DFT results

According to r2SCAN, orthorhombic Pb2CuF6 (Cmce, orthorhombic) has a max. atomic moment of 0.77 μ_B, a magnetization of 0.09 T and an energy of the lowest non-ferromagnetic order relative to the ferromagnetic state of 0.0 meV per magnetic atom.
At the r2SCAN+U+rVV10 level, orthorhombic TiBr3 (titanium tribromide) (Cmcm, orthorhombic) shows a computed minimum direct band gap of 1.49 eV.
According to r2SCAN+D4, orthorhombic AsOCl3 (Pnma, orthorhombic) has a formation energy from the elements of -0.8 eV atom⁻¹.
According to r2SCAN+D4, triclinic (C6H4O2)(Cl2) (P-1, triclinic) has a formation energy from the elements of -0.2 eV atom⁻¹.
At the r2SCAN level, half-Heusler MnRhSb shows a modulus of rigidity (G) of 36 GPa and an E of 100 GPa.
At the r2SCAN+U with independent particles and r2SCAN+U's gap, where absorption reaches 1 per μm level, ilmenite CoMnO3 (gap: own, wavelength: 589, thickness: 500) (remark: by direct transitions alone, 0.03 eV above the indirect gap) shows a photon energy at which the absorption coefficient reaches 1 μm⁻¹ of 1.54 eV.
According to r2SCANh, orthorhombic CuPSe (Pnma, orthorhombic) has a mass density of 4.97 g cm⁻³ and an energy above the lowest-energy combination of other phases of 19 meV atom⁻¹.
According to r2SCANh, LuCd2NbO6 (R3) has a computed band gap of 3.9 eV.